Relaxed structures from a DFT study of C on B's site next to Si on B's site in BN (P63/mmc); at the measured lattice

They can include metastable forms, forms that only their symmetry keeps from distorting, and reference structures, such as a clean host or a free molecule. Many lattices were held, and may come from another functional. Learned potentials proposed many of the starting structures, and made any amorphous part.

A supercell with the defect (82 B, 1 C, 84 N and 1 Si atoms), relaxed in r2SCAN:
168
Lattice="-8.764 6.5056 -6.661 -8.764 6.5056 6.661 8.764 6.5056 -6.661" pbc="T T T"
N 0.01 11.547 -11.655
B -1.232 12.294 -11.618
N -1.233 13.738 -11.645
B 3.748 9.401 -8.351
N 2.498 10.126 -8.35
B -6.271 9.399 -8.327
B -3.767 9.397 -8.335
B -1.26 9.4 -8.316
B 1.247 9.402 -8.325
N -5.019 10.122 -8.328
N -2.512 10.122 -8.327
N -0.006 10.123 -8.326
B -5.019 11.566 -8.326
B -2.512 11.567 -8.323
B -0.005 11.57 -8.336
N -6.273 12.291 -8.327
N -3.766 12.29 -8.32
N -1.259 12.291 -8.326
B -6.274 13.736 -8.331
B -3.766 13.735 -8.318
B -1.258 13.736 -8.327
N -5.02 14.458 -8.319
N -2.512 14.459 -8.319
B -5.019 15.904 -8.32
N -6.272 16.626 -8.323
N -3.745 5.067 -5.068
B -4.994 5.791 -5.076
B -2.492 5.791 -5.076
N -4.999 7.233 -5.104
N -2.494 7.234 -5.103
B -6.248 7.951 -5.072
B -3.746 7.957 -5.093
B -1.244 7.958 -5.072
N -6.25 9.401 -5.06
N -3.748 9.404 -5.102
N -1.246 9.403 -5.061
B -4.997 10.123 -5.072
B -2.498 10.126 -5.072
N -6.246 5.062 -5.049
N -1.242 5.068 -5.049
N 1.262 5.073 -4.994
B -7.5 5.775 -5.032
B 0.01 5.791 -5.032
B 2.51 5.809 -4.959
N -7.5 7.221 -5.043
N 0.009 7.236 -5.044
N 5.027 7.24 -4.961
N 2.515 7.251 -4.985
B -8.744 7.948 -5.013
B 1.258 7.962 -5.013
B 3.773 7.968 -4.972
B 6.277 7.958 -4.973
N -8.742 9.394 -5.002
N 1.256 9.402 -4.999
N 3.777 9.415 -4.964
B -9.99 10.106 -4.959
B -7.496 10.123 -5.017
B 0.004 10.126 -5.015
N -7.498 11.578 -4.989
N -5 11.571 -5.045
N -2.5 11.572 -5.046
N -0.001 11.569 -4.986
B -6.243 12.294 -5.008
B -3.748 12.294 -5.039
B -1.25 12.295 -5.009
N -6.252 13.74 -4.992
N -3.751 13.74 -5.023
N -1.255 13.741 -4.996
B -7.481 14.477 -4.961
B -4.995 14.465 -5.014
B -2.499 14.465 -5.016
N -7.489 15.907 -4.986
N -4.994 15.908 -5.023
B -8.74 16.609 -4.98
B -6.236 16.635 -5.021
N 3.759 5.098 -4.898
N 6.292 5.068 -4.894
B 5.024 5.794 -4.918
B 2.508 10.12 -4.949
N -9.977 11.553 -4.906
B -8.745 12.284 -4.932
N -11.093 13.747 -4.871
N -8.754 13.762 -4.904
C -9.96 14.436 -4.871
N -9.988 15.836 -4.945
N -3.767 7.955 -2.189
B -3.766 9.385 -1.955
B -5.004 7.238 -1.943
B -2.53 7.239 -1.936
B -3.766 5.067 -1.8
N -5.015 5.79 -1.835
N -2.517 5.79 -1.837
N -6.263 7.953 -1.831
N -1.269 7.953 -1.831
B -6.265 9.397 -1.797
B -1.267 9.397 -1.803
N -5.014 10.118 -1.836
N -2.517 10.118 -1.841
B -2.516 2.895 -1.693
B -0.014 2.895 -1.672
N -3.766 3.62 -1.716
N -1.265 3.62 -1.691
N 1.239 3.617 -1.668
B -6.263 5.068 -1.74
B -1.269 5.067 -1.746
B 1.238 5.063 -1.682
N -7.518 5.787 -1.714
N -0.014 5.787 -1.715
B -7.513 7.233 -1.737
B -0.02 7.232 -1.745
N -8.769 7.953 -1.688
N 1.236 7.953 -1.687
B -11.277 9.399 -1.658
B -8.77 9.398 -1.686
B 1.239 9.398 -1.69
N -12.53 10.121 -1.658
N -10.024 10.122 -1.665
N -7.518 10.121 -1.715
N -0.014 10.12 -1.712
B -15.035 11.567 -1.664
B -12.531 11.568 -1.66
B -10.025 11.568 -1.66
B -7.518 11.565 -1.684
B -5.014 11.56 -1.742
B -2.516 11.56 -1.746
B -0.012 11.566 -1.689
N -13.783 12.289 -1.661
N -11.277 12.291 -1.664
N -8.771 12.29 -1.664
N -6.266 12.287 -1.689
N -3.766 12.288 -1.719
N -1.265 12.287 -1.69
B -13.781 13.737 -1.672
B -11.28 13.738 -1.659
B -8.772 13.737 -1.651
B -6.266 13.733 -1.667
B -3.765 13.734 -1.684
B -1.264 13.734 -1.672
N -15.036 14.459 -1.662
N -12.529 14.459 -1.658
N -10.023 14.46 -1.653
N -7.518 14.46 -1.659
N -5.016 14.459 -1.674
N -2.515 14.459 -1.674
Si -3.76 7.946 0.919
N -11.259 9.405 1.636
B -12.505 10.129 1.622
B -10.005 10.129 1.639
N -2.484 2.901 1.692
B -3.734 3.639 1.71
N -3.723 5.095 1.75
B -7.515 5.785 1.743
B -8.769 7.959 1.704
N -8.758 9.406 1.673
N -6.253 9.408 1.725
B -7.5 10.129 1.685
N -6.267 5.047 1.775
B -5.026 5.782 1.8
B -2.44 5.777 1.78
N -7.532 7.231 1.771
N -5.068 7.194 1.812
B -6.277 7.946 1.792
N -3.751 9.489 1.754
B -2.507 10.132 1.764
B -5.004 10.162 1.769
N -7.524 5.784 4.998
B -7.523 7.231 4.998
N -8.777 7.954 5.001
